Relaxed structures from a DFT study of interstitial H in amorphous In-Zn oxide (In:Zn = 1:3)

They can include metastable forms and reference structures, such as a clean host or a free molecule. Learned potentials proposed many of the starting structures, and made any amorphous part.

A periodic cell (HIn18O81Zn54, charge -1), relaxed in r2SCAN:
154
Lattice="12.2725 0 0 0 12.2725 0 0 0 12.2725" pbc="T T T"
O 9.896 6.426 0.111
O 0.072 8.973 0.09
Zn 2.019 0.441 0.181
O 6.988 1.863 0.214
O 12.181 12.126 0.255
Zn 2.168 9.428 0.45
In 9.059 1.601 0.471
Zn 3.19 3.125 0.463
O 4.728 6.814 0.61
O 9.312 10.207 0.572
Zn 5.39 4.992 0.66
Zn 9.116 8.181 0.659
In 10.573 4.561 0.789
O 10.939 2.494 0.896
O 0.405 4.548 1.134
O 7.264 5.267 1.252
O 2.002 7.494 1.284
Zn 5.328 11.082 1.489
O 2.081 1.813 1.586
O 4.104 9.608 1.63
Zn 5.796 2.276 1.694
O 4.479 3.702 1.836
Zn 0.036 8.863 2.09
O 1.429 10.338 2.125
O 8.958 0.509 2.218
Zn 0.326 2.641 2.157
Zn 1.083 5.989 2.233
Zn 0.059 11.708 2.235
O 5.116 0.53 2.356
Zn 7.18 6.791 2.388
In 3.834 7.522 2.433
O 7.137 10.719 2.418
Zn 9.239 10.713 2.515
O 8.648 8.069 2.563
O 9.972 4.731 2.787
Zn 3.341 1.084 2.945
Zn 8.017 4.229 2.878
O 11.102 10.219 2.962
Zn 7.164 0.407 3.069
O 12.011 1.066 3.185
O 7.112 2.596 3.177
O 2.77 5.793 3.184
O 12.023 7.191 3.153
Zn 3.062 10.258 3.196
O 5.746 7.5 3.472
In 9.931 6.792 3.689
Zn 10.125 0.852 3.759
In 6.6 9.374 3.827
H 2.602 11.891 3.751
In 3.7 4.187 3.907
O 2.784 8.46 4.033
O 7.954 5.803 4.097
O 0.533 3.573 4.284
Zn 10.902 3.947 4.337
O 3.918 2.167 4.467
Zn 1.067 7.81 4.558
O 9.364 11.483 4.603
O 4.781 10.109 4.654
O 5.471 4.577 4.942
O 6.655 0.383 4.965
Zn 0.132 1.74 5.077
O 10.334 2.236 5.147
In 6.138 2.526 5.071
Zn 6.256 6.336 5.15
In 10.993 10.28 5.19
Zn 1.69 11.386 5.203
O 10.258 8.194 5.265
Zn 4.974 11.888 5.363
O 0.772 9.585 5.535
O 10.361 5.326 5.633
Zn 3.784 8.593 5.614
O 12.205 12.066 5.595
O 7.494 9.498 5.713
Zn 1.034 4.687 5.869
Zn 8.438 4.921 5.861
O 2.933 4.278 6
Zn 7.996 11.491 5.958
O 0.951 6.648 6.106
O 3.244 12.23 6.169
Zn 11.399 6.996 6.332
O 7.7 3.209 6.37
O 5.029 7.332 6.438
In 3.225 2.241 6.628
O 7.675 6.476 6.732
O 1.158 1.893 6.886
Zn 4.068 5.555 6.883
In 8.878 8.29 6.918
Zn 5.998 9.035 6.906
O 5.273 1.871 6.99
In 9.41 2.057 6.996
Zn 1.24 9.332 7.374
O 10.109 10.05 7.362
Zn 0.186 0.165 7.477
O 3.263 9.166 7.466
O 5.713 10.94 7.514
O 8.23 0.339 7.571
O 0.163 4.562 7.743
Zn 10.519 5.046 7.783
In 3.588 11.204 7.949
Zn 6.483 3.155 7.996
O 10.346 7.011 8.012
O 5.491 4.772 8.119
Zn 6.259 0.549 8.18
O 10.951 1.147 8.182
O 1.478 11.171 8.216
O 9.419 3.647 8.405
O 7.287 8.53 8.44
O 2.896 6.085 8.514
Zn 0.928 6.266 8.461
In 6.789 6.371 8.641
In 0.706 2.785 8.776
O 2.939 3.05 8.81
O 0.599 8.253 8.785
Zn 11.115 9.169 8.796
In 9.632 11.951 9.115
In 3.601 7.971 9.193
Zn 6.475 10.266 9.258
O 4.387 0.068 9.476
O 6.655 1.939 9.563
In 4.061 4.708 9.775
O 11.434 10.98 9.807
Zn 3.189 1.549 9.989
O 5.166 6.741 9.953
Zn 9.954 2.985 10.091
O 8.322 6.337 10.063
O 4.945 9.416 10.096
O 8.131 10.775 10.053
Zn 1.05 11.485 10.099
O 1.232 1.171 10.249
Zn 8.346 8.546 10.161
Zn 10.358 6.647 10.297
O 12.256 6.129 10.373
O 11.882 3.284 10.531
O 10.233 8.619 10.475
O 9.833 1.079 10.838
Zn 0.592 7.931 10.829
Zn 7.131 3.205 10.984
O 2.549 8.082 10.974
Zn 4.21 10.934 11.018
Zn 5.689 1.014 11.219
O 5.549 4.217 11.174
Zn 0.718 4.66 11.408
Zn 11.795 1.496 11.512
O 2.687 4.663 11.515
Zn 5.582 7.92 11.489
O 2.383 11.046 11.516
O 8.94 3.732 11.647
O 3.853 1.54 11.795
Zn 8.107 5.63 11.817
In 11.039 10.434 11.77
O 7.369 8.499 11.893
O 5.886 11.44 11.919
Zn 7.584 10.534 11.999
Zn 2.885 6.534 12.103

A periodic cell (HIn18O81Zn54, charge -1), relaxed in HSE06:
154
Lattice="12.2725 0 0 0 12.2725 0 0 0 12.2725" pbc="T T T"
Zn 2.028 0.457 0.149
O 9.927 6.382 0.063
O 0.048 8.974 0.089
O 6.997 1.85 0.222
O 12.188 12.132 0.245
Zn 2.142 9.43 0.445
In 9.06 1.604 0.487
Zn 3.214 3.13 0.457
O 4.73 6.827 0.609
Zn 9.186 8.175 0.586
O 9.325 10.224 0.555
Zn 5.404 5.008 0.666
In 10.575 4.555 0.806
O 10.932 2.499 0.894
O 0.396 4.557 1.131
O 7.267 5.308 1.258
O 2.015 7.503 1.28
Zn 5.35 11.085 1.49
O 2.087 1.819 1.574
Zn 5.816 2.27 1.712
O 4.129 9.613 1.671
O 4.499 3.698 1.832
Zn 0.024 8.867 2.093
O 1.421 10.335 2.115
O 8.958 0.499 2.216
Zn 0.331 2.631 2.158
Zn 1.099 5.995 2.228
Zn 0.052 11.707 2.23
O 5.125 0.526 2.37
Zn 7.229 6.861 2.378
In 3.837 7.527 2.427
O 8.761 8.039 2.483
O 7.137 10.694 2.459
Zn 9.229 10.669 2.516
O 9.971 4.731 2.792
Zn 3.349 1.106 2.936
Zn 7.988 4.27 2.875
O 11.104 10.225 2.974
Zn 7.18 0.397 3.084
O 2.805 5.777 3.149
O 12.01 1.064 3.188
O 7.128 2.606 3.188
O 12.04 7.191 3.154
Zn 3.039 10.239 3.193
O 5.763 7.529 3.454
In 9.954 6.786 3.669
Zn 10.13 0.823 3.767
H 2.593 11.888 3.76
In 3.737 4.198 3.902
In 6.501 9.419 3.87
O 2.784 8.439 4.033
O 7.969 5.839 4.095
O 0.511 3.568 4.303
Zn 10.878 3.929 4.348
O 3.923 2.182 4.465
Zn 1.059 7.816 4.572
O 9.367 11.463 4.61
O 4.731 10.13 4.719
O 5.503 4.573 4.916
O 6.655 0.385 4.975
Zn 0.108 1.742 5.089
In 6.154 2.529 5.069
Zn 6.251 6.351 5.13
O 10.313 2.217 5.159
O 10.254 8.17 5.249
In 10.99 10.268 5.197
Zn 1.677 11.404 5.227
Zn 4.957 11.927 5.37
O 0.771 9.593 5.545
Zn 3.742 8.59 5.637
O 12.191 12.068 5.608
O 10.352 5.296 5.655
O 7.478 9.487 5.705
Zn 1.044 4.688 5.87
Zn 8.421 4.933 5.856
O 2.952 4.286 5.987
Zn 8.004 11.48 5.965
O 0.935 6.648 6.111
O 3.232 12.256 6.188
Zn 11.378 6.979 6.337
O 7.697 3.209 6.376
O 5.013 7.337 6.421
In 3.223 2.257 6.616
O 7.653 6.482 6.731
O 1.165 1.904 6.911
Zn 4.058 5.568 6.909
In 8.871 8.267 6.894
Zn 5.996 9.03 6.91
O 5.263 1.876 6.974
In 9.397 2.048 7.002
O 10.107 9.999 7.322
Zn 1.234 9.347 7.392
Zn 0.172 0.181 7.486
O 3.256 9.167 7.497
O 5.702 10.936 7.527
O 8.226 0.336 7.578
O 0.185 4.559 7.751
Zn 10.536 5.006 7.762
In 3.582 11.204 7.94
Zn 6.465 3.155 7.989
O 10.323 6.978 8.012
O 5.489 4.778 8.13
Zn 6.252 0.551 8.167
O 10.915 1.123 8.186
O 1.477 11.184 8.217
O 9.426 3.624 8.407
O 7.289 8.523 8.428
O 2.902 6.095 8.529
Zn 0.929 6.277 8.467
In 6.786 6.369 8.638
In 0.751 2.81 8.789
O 2.958 3.061 8.816
O 0.558 8.265 8.778
Zn 11.077 9.179 8.805
In 3.605 7.972 9.209
In 9.611 11.986 9.151
Zn 6.471 10.248 9.252
O 4.372 0.048 9.469
O 6.632 1.933 9.561
In 4.071 4.72 9.786
O 11.408 10.987 9.815
O 5.168 6.746 9.942
Zn 3.203 1.543 9.978
O 8.303 6.324 10.05
O 8.128 10.781 10.034
Zn 9.964 2.994 10.104
Zn 8.342 8.511 10.14
O 4.947 9.405 10.106
Zn 1.042 11.492 10.095
O 1.243 1.177 10.253
Zn 10.362 6.634 10.256
O 12.269 6.127 10.362
O 11.899 3.281 10.52
O 10.221 8.606 10.49
Zn 0.576 7.935 10.82
O 9.823 1.084 10.86
Zn 7.118 3.186 10.992
O 2.533 8.084 10.961
Zn 4.21 10.931 11.01
Zn 5.697 0.997 11.232
O 5.558 4.235 11.175
Zn 0.721 4.669 11.413
Zn 11.786 1.501 11.507
O 2.695 4.672 11.512
Zn 5.597 7.916 11.486
O 2.383 11.041 11.512
O 8.93 3.717 11.654
O 3.86 1.54 11.786
Zn 8.127 5.616 11.814
In 11.048 10.454 11.775
O 7.388 8.489 11.878
O 5.891 11.423 11.92
Zn 7.599 10.515 11.967
Zn 2.899 6.55 12.098
